Simulation summary

| Compound | Symmetry | System | Functional | Remark | E_form [eV] |
|---|---|---|---|---|---|
| HgSr2P2 | Cmc21 | neutral vacancy on the strontium sublattice (9-fold site), pure-element reservoirs, 30-atom supercell | HSE | doubtful: it includes the strain energy of another functional's geometry | 5.00 |